monoclinic Zr2SnSSe5 (No. 8); r²SCAN+rVV10 (remark: doubtful: it includes the strain energy of another functional's geometry); E_f -1.18 eV atom⁻¹
tetragonal LaMnO3 (No. 127); r2SCAN; density of electronic states g(E) within roughly 0.2 eV on either side of the Fermi level 0.121 states/eV per atom; spin polarisation of the electronic states near the Fermi level 100 %; highest spin magnetic moment among all atomic sites 3.537 μ_B [measured: LaMnO3 (orthorhombic, Pnma): ordered moment 3.7 μB (for Mn, 4.2 K)]
tetragonal VPd (No. 123); r2SCAN; D_calc 9.389 g cm⁻³; lattice constant a 2.666 Å; lattice constant c 3.915 Å; avg. NN distance at the Pd site (12 neighbors) 2.701 Å
trigonal Ag2Cu4Ni3Sn3 (No. 156); PET-OMat-S (machine-learned potential) (remark: without LO-TO splitting); ω_max(Γ) 203 cm⁻¹
trigonal ordered Hf0.75Ti0.25Se1.25Te0.75 (No. 156); HSE06+D3(BJ) (remark: doubtful: it includes the strain energy of another functional's geometry); E_f -1.25 eV atom⁻¹
trigonal Ba3FeTa2O9 (No. 164); r2SCAN; net magnetization 0.27 μB per atom
La4Al3Ga (C2/m); r2SCAN; density of electronic states g(E) within roughly 0.2 eV on either side of the Fermi level 0.439 states/eV per atom; Hill shear modulus 34.83 GPa; aggregate Young's modulus Y (VRH) 86.26 GPa; Poisson's ratio (Voigt–Reuss–Hill average) 0.238; polycrystalline P-wave velocity 4.261 km s⁻¹; S-wave velocity of the polycrystalline material 2.498 km s⁻¹
tetragonal CdSnP2 (No. 115); PBEsol; Hill shear modulus 29.19 GPa; aggregate Young's modulus Y (VRH) 76.17 GPa; C11 109.2 GPa; C12 31.89 GPa; C13 52.26 GPa; C33 93.51 GPa